{"formula": "monoclinic scandium tantalate", "sg": "P2₁/c, no. 14", "case": "-3.6% biaxial strain in (001), no Poisson relaxation", "xc": "PET-OMat-S (machine-learned potential)", "elastic strain energy [meV per atom]": 41.88, "mean biaxial stress (tension positive) [GPa]": -16.53}
{"formula": "orthorhombic SnGeSi₂O₈", "sg": "Cmm2, no. 35", "xc": "MACE-MPA-0 (machine-learned potential)", "enthalpy of formation [eV atom⁻¹]": -2.21}
{"formula": "ZnSnO3", "sg": "Cm", "xc": "MACE-MPA-0 (machine-learned potential)", "lowest zone-center optical phonon frequency (negative if imaginary) [cm-1]": 66.29}
{"formula": "hexagonal MgHgSe₂", "sg": "P6₃mc, no. 186", "xc": "DFT-r2SCAN", "relative energy vs. the P3m1 polymorph [meV per atom]": 5.26}
{"formula": "tetragonal CuCd₂Tl₂O₆", "sg": "I4/mmm, no. 139", "xc": "DFT-PBE", "average DOS within approximately ±0.4 eV of the Fermi level [states/eV per atom]": 0.123}
{"formula": "La5AlO9", "sg": "R3", "xc": "DFT-PBEsol", "remark": "doubtful", "electron effective mass [m_e]": 3.01}
{"formula": "cubic tin disulfide", "sg": "Fd3̄m, no. 227", "case": "uniaxial strain ε = +2% along [110]", "xc": "AM05", "remark": "doubtful", "average ε∞": 6.866, "direction-averaged n(0)": 2.620, "measured": "unstrained SnS2 (CdI2 type, P-3m1): refractive index = 2.72 (single crystal, at 2100 nm, in the basal plane, 300 K, reflectivity); unstrained SnS2 (P-3m1): electronic permittivity = 7.6 (in the basal plane, infrared reflectivity)"}
{"formula": "MoCoS₂Se₂", "case": "nanosheet", "xc": "DFT-PBEsol", "electron work function [eV]": 4.96}
{"formula": "orthorhombic PdPtCo₂", "sg": "Pmmm, no. 47", "xc": "EAM (force field)", "lowest zone-center optical phonon frequency (negative if imaginary) [cm-1]": 87.43}
{"formula": "In₂SbAsSe₃Te₃", "case": "nanosheet", "xc": "DFT-r2SCAN", "remark": "doubtful: it includes the strain energy of another functional's geometry", "enthalpy of formation [eV atom⁻¹]": -0.26}
{"formula": "hexagonal AlYSc₂O₆", "sg": "P6̄m2, no. 187", "xc": "DFT-PBEsol", "remark": "doubtful", "hole conductivity effective mass (directional harmonic mean) [m_e]": 2.715}
{"formula": "trigonal Sn₃BrI₅", "sg": "P3m1, no. 156", "xc": "rVV10", "volume per atom [Å³ per atom]": 40.4}
{"formula": "tetragonal iron(II) selenide", "sg": "P4/nmm, no. 129", "xc": "DFT (LDA)", "remark": "doubtful", "average DOS within approximately ±0.2 eV of the Fermi level [states/eV per atom]": 0.733, "average band velocity magnitude at EF [10⁵ m/s]": 2.515}
{"formula": "monoclinic Mo₂AlAgO₈", "sg": "P2, no. 3", "xc": "DFT-PBEsol", "calculated band gap [eV]": 1.02}
{"formula": "hexagonal AlWZrC", "sg": "P6̄m2, no. 187", "xc": "DFT-PBEsol", "volume per atom [Å³ per atom]": 14.8}
{"formula": "orthorhombic Al₃IrRu₄NbTi", "sg": "Amm2, no. 38", "case": "under biaxial strain of -1.5% in the (100) plane", "xc": "PET-OMAD-S (machine-learned potential)", "volume per atom [Å³ per atom]": 13.7}
{"formula": "tetragonal TiTaHf₂O₈", "sg": "P4̄m2, no. 115", "xc": "MACE-MPA-0 (machine-learned potential)", "volume per atom [Å³ per atom]": 10.9}
{"formula": "MgZnGeO4", "sg": "I212121", "xc": "revPBE+D3(BJ)", "remark": "doubtful: it includes the strain energy of another functional's geometry", "enthalpy of formation [eV atom⁻¹]": -1.86}
{"formula": "Sr2RuSnO6", "sg": "P4/mmm", "xc": "SevenNet-l3i5 (machine-learned potential)", "volume per atom [Å³ per atom]": 13.3}
{"formula": "In8P3As5", "sg": "R3m", "xc": "PET-MAD-S 1.6+D3(BJ) (machine-learned potential)", "volume per atom [Å³ per atom]": 27.0}
{"formula": "Ti4Si3Ge", "sg": "P2/m", "case": "at 5 GPa", "xc": "DFT-PBEsol", "distance from Si to its farthest first-shell neighbor [Å]": 2.844, "volumetric strain [%]": -3.782}
{"formula": "orthorhombic Al₃In₃P₅As", "sg": "Pmm2, no. 25", "xc": "HSE06@PBE", "calculated band gap [eV]": 1.92}
{"formula": "hexagonal MoTiN₂", "sg": "P6̄, no. 174", "case": "under biaxial strain of +0.8% in the (0001) plane", "xc": "DFT-PBEsol", "volume per atom [Å³ per atom]": 10.4}
{"formula": "WTiNb2O8", "sg": "Pm", "case": "-1% uniaxial strain along [001]", "xc": "DFT-PBEsol", "average DOS within approximately ±0.4 eV of the Fermi level [states/eV per atom]": 0.475, "elastic strain energy [meV per atom]": 0.535, "longitudinal stress in uniaxial tension (+) or compression (−) [GPa]": -1.396}
{"formula": "alpha-LiAlO2", "sg": "R-3m", "case": "+2.4% biaxial strain in the (0001) plane", "xc": "DFT-PBE", "remark": "without LO-TO splitting", "highest Γ-point phonon frequency [cm-1]": 675}
{"formula": "hexagonal LiKTe₂", "sg": "P6₃/mmc, no. 194", "xc": "MACE-MPA-0 (machine-learned potential)", "lowest zone-center optical phonon frequency (negative if imaginary) [cm-1]": -30.96}
{"formula": "orthorhombic CoBaF₄", "sg": "Cmc2₁, no. 36", "case": "+1% biaxial strain in (001), no Poisson relaxation", "xc": "DFT (LDA)", "maximum spin magnetic moment on a single atom [μ_B]": 2.652, "measured": "unstrained CoBaF4 (Cmc21): ordered moment = 3.4 μB (for Co, 4.7 K)"}
{"formula": "W3MoSe8", "sg": "P-6m2", "case": "-0.5% biaxial strain in the (0001) plane", "xc": "GFN1-xTB (tight binding)", "electron effective mass [m_e]": 0.86}
{"formula": "tetragonal ZrHfBiLiO₆", "sg": "I4̄, no. 82", "xc": "SevenNet-l3i5 (machine-learned potential)", "remark": "without LO-TO splitting", "highest Γ-point phonon frequency [cm-1]": 793}
{"formula": "hexagonal SnCu", "sg": "P6/mmm, no. 191", "case": "under biaxial strain of +2.4% in the (0001) plane", "xc": "RPBE", "average DOS within approximately ±0.2 eV of the Fermi level [states/eV per atom]": 0.435, "elastic strain energy [meV per atom]": 5.892, "mean biaxial stress (tension positive) [GPa]": 1.665}
{"formula": "hexagonal tin carbide", "sg": "P6₃mc, no. 186", "xc": "DFT-PBE", "remark": "doubtful", "static dielectric constant ε0": 14.9}
{"formula": "trigonal Zn₂CdMgO₄", "sg": "P3m1, no. 156", "case": "under 16 GPa pressure", "xc": "DFT (LDA)", "calculated Eg^dir [eV]": 0.615}